* ZrTaAlC (zirconium tantalum aluminum carbide) (space group P63mc): HSE12s calculated band gap 0.0 eV
* AlCo4Ge4Si3 (space group I-42m): DFT-LDA calculated band gap 0.0 eV
* orthorhombic CaO3Pb, (001) facet, film thickness 8.5 Å: HISS calculated band gap 2.1 eV
* Pb3Se2Te (space group P-3m1): HSE06 hybrid DFT calculated band gap 0.9 eV
* H2KNiO5P (space group Pmn21), (100) facet, film thickness 8.3 Å: r2SCAN meta-GGA calculated band gap 2.2 eV
* PdPt2Si2 (palladium platinum silicide) (space group P4/mbm): WC calculated band gap 0.0 eV
* Al4Au3Ca4Ge4Pd (space group R3m): r2SCAN meta-GGA calculated band gap 0.0 eV
* SrNiSO2 (space group Cmcm): HSE06 hybrid DFT calculated band gap 0.8 eV
* FeGeOSe (space group Pca21), sheet, 1 layer: r2SCAN+rVV10 (remark: not the ground state) calculated band gap 0.5 eV
* Ba3In2Ge4 (barium indium germanide) (space group C2/m), (110) facet, film thickness 8.4 Å: DFT (PBEsol) calculated band gap 0.0 eV
* ScTiIrNi intermetallic (space group F-43m): HISS+SOC calculated band gap 0.0 eV
* LaNb2Al4 (space group I4/mmm): HSE06 hybrid DFT calculated band gap 0.0 eV
* Cs2CeI6 (cesium cerium iodide) (space group Fm-3m), (111) facet, film thickness 6.8 Å: DFT (PBEsol) calculated band gap 0.9 eV
* YInS3 (yttrium indium sulfide) (space group Cm): B1WC calculated band gap 1.9 eV
* MgLa2IrO6 (space group P21/c), (010) surface, 5.6 Å film: HISS calculated band gap 2.5 eV
* Sc2Cu2Bi intermetallic (space group P4/mbm), (101) facet, film thickness 6.7 Å: HSE06 hybrid DFT calculated band gap 0.0 eV
* NbS2Se2W (space group C2/m): PBEsol+DMFT calculated band gap 0.0 eV
* Ta4Nb2C5 (tantalum niobium carbide) (space group C2/m): HSE06 hybrid DFT calculated band gap 0.0 eV
* Sb6SeTe8 (space group C2/m): rev-vdW-DF2 (remark: doubtful: the gap is so narrow that the bands may be crossed or inverted) calculated band gap 0.1 eV
* Ba2SrCl6 (barium strontium chloride) (space group Immm), (100) facet, film thickness 10.1 Å: HISS calculated band gap 6.5 eV
* Fe2Mo (space group P63/mmc), (10-10) surface, 4.0 Å film: r2SCAN meta-GGA calculated band gap 0.0 eV
* C2SSiTi4 (space group P-6m2), (11-20) facet, film thickness 6.2 Å: DFT (PBEsol) calculated band gap 0.0 eV
* Al2GeO5 (space group Cmcm): r2SCAN meta-GGA calculated band gap 4.8 eV
* GdRhSi (gadolinium rhodium silicide) (space group Pnma), (110) facet, film thickness 3.7 Å: HISS calculated band gap 0.0 eV
* Ni7PdCu2Ag2 (space group P1): DFT (PBEsol) calculated band gap 0.0 eV
* Pd2NiSn4 intermetallic (space group R-3m): HSE06 hybrid DFT calculated band gap 0.0 eV
* Ge2P3SbZn2 (space group C2): HSE06 hybrid DFT calculated band gap 1.4 eV
* AsFrNa2S4 (space group I-42m), (100) facet, film thickness 3.6 Å: HISS calculated band gap 3.5 eV
* PtPd2Au intermetallic (space group C2/m): HSE06 hybrid DFT calculated band gap 0.0 eV
* Pt2NiIn4 intermetallic (space group R-3m), (10-11) facet, film thickness 10.9 Å: r2SCAN meta-GGA calculated band gap 0.0 eV
* La2CoAg intermetallic (space group P21/m): MS-B86bl calculated band gap 0.0 eV
* NbFe4Pt5 intermetallic (space group P4/mmm), (110) facet, film thickness 7.7 Å: HSE06 hybrid DFT calculated band gap 0.0 eV